DFT results

Formula, Space group, System, Functional, Remark, Result
marcasite-type ruthenium diantimonide, -, "Ru-site Fe (FeRu), substitution level 1/8", PBEsol, -, substitution energy E_sub 0.6 eV
ordered In0.5Al0.375Ga0.125S0.5Se0.5, Pm, -, r2SCAN+D4, doubtful: it includes the strain energy of another functional's geometry, formation energy per atom -0.8 eV per atom
ordered Sb2Se1.5Te1.5, P1, -, optB88-vdW, -, calculated energy gap between occupied and unoccupied states 0.119 eV
GeSi2, P3m1, "neutral vacant Si site (VSi) (site 3 of 8), germanium-rich, 48 atoms/cell", PBEsol, doubtful: it includes the strain energy of another functional's geometry, energy of formation 2.9 eV
manganese bismuth telluride MnBi2Te4, R-3m, "neutral vacant Te site (VTe) (next to 3 Bi), simulation box of 28 atoms", LAK, -, calculated energy gap between occupied and unoccupied states 0.154 eV
Hf2PtNiGe2, R3m, -, PBEsol, -, hole conductivity effective mass (directional harmonic mean) 0.564 m_e; GH 73.74 GPa; aggregate Young's modulus Y (VRH) 191.3 GPa; c11 257.3 GPa; c12 111.6 GPa
ordered NbPSe0.5S0.5, Imm2, -, r2SCAN, -, density of states N(E) averaged over approximately EF ± 0.4 eV 0.450 states/eV per atom
strontium digallide, P6/mmm, "Sr-site Ta (TaSr), substitution level 1/8", SCAN, -, density of states N(E) averaged over approximately EF ± 0.4 eV 0.410 states/eV per atom
AlB2-type molybdenum diboride(10-11) surface, -, slab thickness = 8.2 Å, r2SCAN, -, E_surf 1.0 J m-2
AgHF2, R-3m, "(11-20) surface, 5.6 Å film", PBE, -, calculated energy band gap 2.0 eV
CuPt-ordered Ga2PAs, R3m, "(11-20) surface, 3.9 Å film", SCAN, -, ionization energy 5.6 eV
ordered Sr0.5Ca0.5Mg2, P6_3mc, -, r2SCAN, doubtful, density of states N(E) averaged over approximately EF ± 0.4 eV 0.689 states/eV per atom
ordered Sc0.25In0.5Al0.25N, P2/m, -, PBEsol, -, length of lattice vector a 5.468 Å; unit-cell parameter b 3.173 Å; cell parameter along the c axis 5.481 Å; mass density 6.622 g/cm³; mean nearest-neighbour distance 2.185 Å; lattice angle β of the conventional cell 109.4 deg
Ni-Al compound Ni3Al4, C2/m, "(110) face, slab thickness = 10.8 Å", PBEsol, -, calculated energy band gap 0.0 eV
Al2B12CN13, P1, intermediate pair configuration, rVV10, -, length of lattice vector a 8.525 Å; unit-cell parameter b 8.588 Å; cell parameter along the c axis 8.582 Å; closest separation of the C atom pair 3.415 Å
GeSb2SeTe3, R3m, -, LDA, without LO-TO splitting, highest Γ-point phonon frequency 188 cm-1